Computed values

Compound & System & Method & Remark & Electric quadrupole coupling constant C_Q of the O-17 nucleus [MHz] \\
\hline
a-InGaZnO$_{4}$ obtained at a quenching rate of 3 K ps⁻¹ & O atom (bonded to 2 In and 1 Ga at 1.85 to 2.13 Å), defect-free, quenched sample 2 & r2SCAN with semicore states & such values missed their lab check; a learned potential made the glass & 5.98 \\